vdW-DF2 predicts that octafluorocyclobutane adsorbed on bare TiN(111), ending in Ti (coverage 1.08 per nm², reacted: split into 6 × F (on Ti) and C4F2 (on Ti), 6 C-F and 1 C-C bonds opened) (remark: the same calculation in r2SCAN+rVV10 missed its lab check; other products may be lower) has a reactive adsorption energy from the gas (negative if exothermic) of -23.52 eV.

rev-vdW-DF2 gives W(NtBu)2(NMe2)2 adsorbed on bare Ti(0001) (coverage 0.64 per nm², reacted: split into WC12H28N4 (on Ti) and 2 × H (on Ti), 2 C-H bonds opened) (remark: the same calculation in r2SCAN+rVV10 missed its lab check; other products may be lower) a reactive adsorption energy from the gas (negative if exothermic) of -7.81 eV.